harmonic transition-state theory on rev-vdW-DF2 predicts that the reaction MoH2Cp2* + H* → MoH2(Cp)* + CpH* on Si-terminated Mo3Si(110) (remark: this method missed its lab check on barriers; the saddle is only one stage's, and another may be higher; DFT didn't follow the whole path) has a base-10 logarithm of the per-site forward rate constant in s⁻¹ at 200 °C and unit coverages of 7.2, a base-10 logarithm of the per-site forward rate constant in s⁻¹ at 300 °C and unit coverages of 8.3, a base-10 logarithm of the per-site forward rate constant in s⁻¹ at 400 °C and unit coverages of 9.0 and a log10(k$_{rev}$/s⁻¹) at 300 °C, per site at unit coverages of -4.9.
r2SCAN+rVV10 predicts that titanium-doped, cation-deficient Al$_{0.67}$Sc$_{0.33}$N, hexagonal BN-like polymorph with planarity enforced, 12.5% dopant and 4.17% compensating vacancies on cation sites (stress-free, Al$_{24}$Sc$_{16}$Ti$_{6}$N$_{48}$ SQS supercell, one configuration) has a mean net Bader charge of Al of 2.51 e, a mean net Bader charge of Sc of 1.88 e, a mean net Bader charge of Ti of 2.04 e and a mean net Bader charge of N of -2.14 e.
HSE06 gives w-Zn$_{0.67}$Mg$_{0.33}$O with 12.5% La and 6.25% compensating vacancies on the cation sublattice (zero pressure, one Zn$_{23}$Mg$_{16}$La$_{6}$O$_{48}$ SQS, single-domain state) (remark: not checked against measurements) a piezoelectric stress coefficient e$_{33}$ of 1.18 C/m², a piezoelectric stress coefficient e$_{31}$ of -0.39 C/m², a piezoelectric stress coefficient e$_{15}$ of -0.34 C/m² and an effective thin-film piezoelectric coefficient e$_{31}$,f of -0.94 C/m².
a collision-limit estimate on PBE0-D3(BJ) predicts that the gas-phase reaction Zr(CH2SiMe3)Cl3 → ZrCl3 + CH2SiMe3 (remark: not checked against measurements) has a common logarithm of an upper bound on the high-pressure-limit rate constant in s⁻¹ at 200 °C of -13.8, a common logarithm of an upper bound on the high-pressure-limit rate constant in s⁻¹ at 300 °C of -7.9 and a common logarithm of an upper bound on the high-pressure-limit rate constant in s⁻¹ at 400 °C of -3.8.
B2GP-PLYP-D3(BJ)//ωB97X-D3(BJ) predicts that the gas-phase dissociation nPrCOOH → CH3CH2CHC(O)OH + H (parent molecule: butyric acid) (remark: not checked against measurements) has a D_0 of 3.89 eV.
transition-state theory on rev-vdW-DF2//r2SCAN+rVV10 predicts that MoCl5 adsorbed on a full inhibitor layer of butylamine (bound by BuNH2 → C4H11N*; 1.7 per nm²), less one molecule per cell, on amorphous Si3N4 with 4.3 NH2 and 4.3 NH per nm² (1.16 nm² cell) (remark: not checked against measurements; a better pose may have been missed; one patch of a glass that a learned potential made; the slab has a lower form; with estimated vibrations) has an activation energy for molecular desorption from the Arrhenius equation at 400 °C of 1.70 eV, a 250 °C rate constant for desorption as the intact molecule, as log10(k/s⁻¹) of 2.7, a 400 °C rate constant for desorption as the intact molecule, as log10(k/s⁻¹) of 6.4 and a 550 °C rate constant for desorption as the intact molecule, as log10(k/s⁻¹) of 8.7.
r2SCAN + Boltzmann transport with a constant relaxation time predicts that LiRh2Si2 (space group P4/mbm) (r2SCAN structure) (remark: this method missed its lab check on Hall coefficients for a constant mean free path; the mean Hall coefficient's sign depends on the scattering that is assumed) has a 295 K ordinary Hall coeff. (low field, B along a, − for electrons, + for holes) of 0.632 ×10⁻¹⁰ m³/C, a weak-field ordinary Hall constant at 295 K for a c-axis field (positive if hole-like) of -6.34 ×10⁻¹⁰ m³/C and an ordinary Hall effect (OHE) coefficient averaged over orientations at 295 K (weak field, negative for electrons) of -1.69 ×10⁻¹⁰ m³/C.
HSE06 on r2SCAN geometries predicts that a Zn atom (neighbours O at 1.93, 1.93, 1.95 and 2.17 Å; nearest metal Ga at 2.85 Å; 2.53 Å from the defect) at interstitial H (charge +1; as a hydroxyl; nearest metals Ga at 2.5 Å, Zn at 2.5 Å, Zn at 2.9 Å, In at 3.1 Å and In at 3.4 Å) in amorphous InGaZnO4 of low density (5.24 g/cm³) (remark: such values missed their lab check; a learned potential made the glass) has a ⁶⁷Zn quadrupole coupling constant (C_Q) of 26.2 MHz and a quadrupole asymmetry parameter η of 0.18.
LAK on r2SCAN geometries predicts that an O atom (bonded to 2 In and 2 Zn; 2.90 Å from the defect) at an O vacancy (charge 0; the missing O was bonded to 1 In and 3 Zn; nearest metals Zn at 1.7 Å, Zn at 1.8 Å, In at 2.0 Å, Zn at 2.4 Å and In at 3.3 Å) in a-InZnO (In:Zn = 1:3) (remark: such values missed their lab check; a learned potential made the glass) has a C_Q(¹⁷O) of 2.51 MHz.
harmonic transition-state theory on rev-vdW-DF2 predicts that the reaction NHN* → NH* + N* on N-terminated ε-TaN(10-11) (remark: this method missed its lab check on barriers) has a 200 °C forward rate constant, log10(k/s⁻¹) of 5.3, a 300 °C forward rate constant, log10(k/s⁻¹) of 6.7, a 400 °C forward rate constant, log10(k/s⁻¹) of 7.7 and a log10(k$_{rev}$/s⁻¹) at 300 °C, per site at unit coverages of -8.4.
HSE06 on r2SCAN+rVV10 geometries gives tetragonal (P42/nmc) ZrO$_{2}$:Ni with Ni at a cation-site fraction of 3.12% and compensating V_O at an O-site fraction of 1.56% (stress-free, Zr$_{31}$NiO$_{63}$ SQS supercell, one configuration) (remark: not checked against measurements) a calculated E$_{gap}$ (counting any defect levels) of 5.0 eV.
r2SCAN+rVV10 predicts that the 180° domain wall on the (10$\bar{1}$0) plane in wurtzite Al$_{0.583}$Ga$_{0.417}$N (zigzag inversion domain boundary (IDB*), single random configuration of 216 sites) has an average bond length of Al in the domain interior of 1.891 Å, an average bond length of Ga in the domain interior of 1.943 Å, an Al mean bond length (domain wall) of 1.886 Å and a Ga mean bond length (domain wall) of 1.936 Å.
rev-vdW-DF2//r2SCAN+rVV10 predicts that the etch reaction NiCl2(s) + 2 CNCH3(g) → NiCl2(CNCH3)2(g) of bulk solid NiCl$_{2}$ (space group R-3m) (remark: only r2SCAN+rVV10 has a lab check's verdict; another spin state is close in energy) has a net reaction energy per atom removed of -1.05 eV.
PBEsol predicts that palladium at the Σ3 (111)[1$\bar{1}$0] symmetric tilt grain boundary in fcc copper (0.66 nm² per solute atom) (remark: the same calculation in r2SCAN missed its lab check) has a minimum segregation energy over all sites, relative to a substitutional site in bulk Cu (negative if bound) of 0.02 eV.
B2GP-PLYP-D3(BJ)//ωB97X-D3(BJ) predicts that dissociative electron capture by gaseous HfH$_{2}$F to give HfHF⁻ and atomic hydrogen (remark: not checked against measurements; a structure keeps a stray imaginary mode) has a minimum energy thermochemically required for the reaction at 0 K of 2.51 eV.
PBEsol on HSE06 geometries gives a B atom occupying a Si lattice site adjacent to the Si vacancy in zincblende Si$_{0.5}$Ge$_{0.5}$ (an ordered alloy, charge 0, spin 1/2, about Cs symmetry, nucleus: Si with 4 Ge at 2.40 to 2.41 Å, 6.11 Å from the atom with the most spin, mean of 2 alike) a local spin population from Voronoi analysis of 0.018 electrons.
r2SCAN predicts that an O atom (neighbours Zn at 1.91 Å (which has 3 O), Ga at 2.00 Å (5 O), In at 2.20 Å (7 O), In at 2.55 Å (5 O); 2.71 Å from the defect) at an O vacancy holding one H (charge -1; as H on metal; the missing O was bonded to 3 In; nearest metals In at 1.9 Å, In at 2.2 Å, In at 2.4 Å, In at 2.5 Å and Ga at 3.6 Å) in a-InGaZnO (In:Ga:Zn = 5:1:6) (remark: not checked against measurements; a learned potential made the glass; it may ionize in a larger cell; metals trap two of the electrons, and in HSE06 such forms are almost never as stable as charge +1; includes a lasting rearrangement of the glass; without the cell's charged background, about 0.2 eV higher per unit of positive charge; with the core hole its sign may differ) has an initial-state contribution to the O 1s binding energy shift from the average over O atoms in the defect-free film of 0.19 eV and an O 1s binding energy shift without final-state effects, relative to the same atom in the absence of the defect of 0.31 eV.
LDA on r2SCAN+rVV10 geometries gives a free-standing (001) film of 4 cation layers cut from polar orthorhombic (Pca21) ZrO2 (polar axis c, with 2 H2O taken up on each face per 27 Å² cell, faces named by its polarization as cut) (remark: not checked against measurements; the film left that phase as it relaxed, and what it became depends on the search) a surface excess energy per unit area relative to the parent crystal and gaseous H$_{2}$O at 0 K, averaged over both sides of -0.563 J m⁻² and a ΔE vs. bulk m-phase (P21/c) and free H$_{2}$O at 0 K of -194.4 meV per cation.
rev-vdW-DF2 predicts that H transfer from adsorbed CH$_{3}$OH to adsorbed acac, giving Hacac* + CH$_{3}$O*, on Rh(111) (Hacac: acetylacetone (enol), acac: acetylacetonate) has an oxygen-hydrogen distance in the activated complex (bond being broken) of 1.90 Å, an O-H bond length in the transition state (forming bond) of 1.01 Å, a magnitude of the imaginary frequency at the transition state in the rigid-slab approximation of 52 cm⁻¹, a transition-state net Bader charge of the adsorbate of -0.78 e and a ZPE difference between transition state and initial state of -0.05 eV.
scalar-relativistic PBE0 gives a two-atom system of uncharged Be and Ca in free space (energy: CM frame, scattering: classical, potential: repulsive part, state: lowest found) (remark: not checked against measurements) a momentum-transfer cross section at 100 eV of 1.94 Å², a momentum-transfer cross section at 300 eV of 0.924 Å², a momentum-transfer cross section at 1000 eV of 0.354 Å² and a momentum-transfer cross section at 3000 eV of 0.128 Å².
r2SCAN ΔSCF on r2SCAN+rVV10 geometries predicts that a Cl atom (in Cl3Ti; bonded to Ti; accepting an H bond from O; Cl-Ti 2.27 Å; one of 2 alike) of the adsorbed product of the step O-H* + TiCl4 → O-TiCl3* + HCl on hydroxylated α-Al2O3(0001), with 15.3 bridging OH per nm² (coverage 0.73 per nm²) (remark: its lab check passed, but had no case like this; the product may have lower forms) has a Cl 2p3/2 BE (vs. E$_{vac}$ of the adsorbate-free surface, one-point calibration to experiment) of 202.61 eV.
rev-vdW-DF2 gives adsorbed CHCHCCCH on the Si-terminated (011) facet of IrSi (axes chosen so that b < a < c) (remark: this method missed its lab check) a formation energy ΔE$_{f}$ with respect to gaseous CH$_{4}$ and H$_{2}$ of 6.21 eV.
dielectric-dependent range-separated hybrid r2SCAN predicts that an adatom of H on the S face on free-standing monolayer WSSe (Janus 2H) has a charge state with the lowest formation energy at midgap E$_{F}$ of 1 e, a most positive stable charge state of 1 e and a most negative stable charge state of -1 e.
HSE06 gives YMgIn (space group P-62m) (r2SCAN structure) a ballistic-limit conductance per cross-sectional area, current crossing the (0001) plane of 0.121 ×10¹⁵ S/m², a ballistic-limit conductance per cross-sectional area, current crossing the (10$\bar{1}$0) plane of 0.0625 ×10¹⁵ S/m², a ballistic-limit conductance per cross-sectional area, current crossing the (11$\bar{2}$0) plane of 0.0610 ×10¹⁵ S/m² and a ballistic-limit conductance per cross-sectional area, current crossing the (10$\bar{1}$1) plane of 0.107 ×10¹⁵ S/m².
scalar-relativistic r2SCAN predicts that a two-atom system of uncharged Ca and Zr in free space (lowest-energy state found, separate α and β spatial orbitals) has an excess of α over β electrons at an interatomic distance of 1.2 Å of 4, an excess of α over β electrons at an interatomic distance of 1.3 Å of 4, an excess of α over β electrons at an interatomic distance of 1.4 Å of 4, an excess of α over β electrons at an interatomic distance of 1.5 Å of 4, an excess of α over β electrons at an interatomic distance of 1.6 Å of 4 and an excess of α over β electrons at an interatomic distance of 1.8 Å of 4.
HSE06 predicts that the Al vacancy in wurtzite AlN (space group P6$_{3}$mc, no. 186) (charge -1, spin 1, about Cs symmetry, nucleus: N with 3 Al at 1.79 to 1.82 Å, 3.37 Å from the atom with the most spin, mean of 2 alike) has a ¹⁴N Fermi contact hyperfine constant of 4.36 MHz, a ¹⁴N anisotropic hyperfine constant b (A∥ = a + 2b) of 2.53 MHz, a local spin population from Voronoi analysis of 0.105 electrons, a net s-electron spin within the atom's projector augmented-wave sphere of 0.004 electrons and a site-projected net spin of p character (PAW sphere) of 0.073 electrons.
harmonic transition-state theory on rev-vdW-DF2 gives the elementary step CH$_{3}$CH(CH$_{3}$)NH$_{2}$* → CH$_{3}$CH(CH$_{3}$)NH* + H* at the Ni/Si-terminated (111) surface of NiSi (remark: this method missed its lab check on barriers) a 200 °C forward rate constant, log10(k/s⁻¹) of 6.6, a 300 °C forward rate constant, log10(k/s⁻¹) of 7.7, a 400 °C forward rate constant, log10(k/s⁻¹) of 8.5, a log10(k$_{rev}$/s⁻¹) at 300 °C, per site at unit coverages of 3.3 and a log10 of the reaction probability per gas-surface collision at 300 °C of 0.0.
ωB97M-V//ωB97X-D3(BJ) predicts that the gas-phase dissociation Hf(NMe2)3(OMe)⁺ → Hf(NMe2)2(OMe) + NMe2⁺ (remark: not checked against measurements; a ground state's spin is unsure; the ion is taken intact, though it has a lower isomer) has an energy of dissociation at 0 K of 5.90 eV.
HSE06 on r2SCAN+rVV10 geometries predicts that polar orthorhombic (Pca21) HfO2 ((111) film at -1% biaxial strain) (remark: not checked against measurements) has a calculated E$_{gap}$ of 6.2 eV.
r2SCAN on r2SCAN+rVV10 geometries gives reacted SiCl4 (split into Cl3Si (on Si) and Cl (on Si)) on unpassivated silicon (100) in the p(2×2) tilted-dimer structure (θ = 0.85 nm⁻²) (remark: other products may be lower) an adsorbate-induced vacuum level shift relative to the adsorbate-free surface of 0.23 eV.
LDA gives polar orthorhombic (Pca21) HfO2 with Pb on 3.12% of the cation sites and compensating vacancies on 1.56% of the O sites (stress-free, one quasi-random Hf31PbO63 cell) a tr(ε^S)/3 (static, relative) of 21.6, a clamped static relative permittivity along a (long axis) of 19.6, a constant-strain static dielectric constant, b-axis component of 23.2 and a clamped static relative permittivity along the polar axis c of 22.1.
HSE06 on r2SCAN geometries gives an extra La atom in organosilicate glass (SiCOH) with one methyl group to each Si (E$_{F}$ = E$_{CBM}$ − E$_{g}$/2) (remark: not checked against measurements; the glass is a bond-switching model; a higher charge may be more stable) a thermodynamically stable charge state of 1 e.